First-principles data

HISS gives monoclinic VP4 (vanadium tetraphosphide) [No. 15] a V/N of 15 Å^3/atom.

SevenNet-l3i5 (machine-learned potential) predicts that Zr2SiGeO8 [I-4m2] has a V/N of 12 Å^3/atom.

SevenNet-l3i5 (machine-learned potential) gives trigonal CsInW2O8 [No. 164] (-1% biaxial strain in the (10-10) plane) a V/N of 22 Å^3/atom.

OFR2 gives tetragonal Ru2Al3 [No. 139] (-3% biaxial strain in the (110) plane) a V/N of 13 Å^3/atom.